First-principles data

* TaPtSe4 [P2/m, no. 10]: DFT (LDA) DOS within ~0.2 eV of EF 0.513 states/eV per atom
* TiTcNiAl [F-43m, no. 216], in the TiTcPtAl lattice: MS2 DOS within ~0.2 eV of EF 0.122 states/eV per atom, maximum site-projected spin moment 0.000 Bohr magnetons
* CaLaRh4Ge4 [P4/mmm, no. 123]: DFT-PBEsol DOS within ~0.2 eV of EF 0.446 states/eV per atom, shear modulus (VRH average) 66.15 GPa, E_Hill 168.6 GPa, C11 208.7 GPa, C12 96.00 GPa, C13 84.03 GPa
* Si5CSn4 [R3m]: SCAN+rVV10 DOS within ~0.2 eV of EF 0.066 states/eV per atom